Simulation summary

compound  theory  remark  result
one He atom on free-standing monolayer 1H-MoS2 with a hole of one ring (three Mo and three S columns)  transition-state theory on HSE06-D3(BJ) on r²SCAN+rVV10 geometries  not checked against measurements; the empty sheet may be in a higher spin state; rough, by a factor of ten or more; no tunnelling  log10 of the crossing frequency in s⁻¹ through a single pore from the gas at 1 bar, 25 °C 8.1; log10 of the crossing frequency in s⁻¹ through a single pore from the gas at 1 bar, 400 °C 8.0
one N atom on free-standing graphene with a six-atom hole (one ring) whose 6 rim atoms each carry one H  transition-state theory on rev-vdW-DF2 on r²SCAN+rVV10 geometries  not checked against measurements; bonds of the sheet break open; rough, by a factor of ten or more; no tunnelling  lg(k_cross/s⁻¹) for the barrier through the sheet (from the landing site, 25 °C) 1.6; lg(k_cross/s⁻¹) for the barrier through the sheet (from the landing site, 400 °C) 7.9